Calculated properties

Calculations on CdHgSSe3Zn2 in Cm with DFT (LDA) yield a volume per atom of 24.0 Å³ per atom.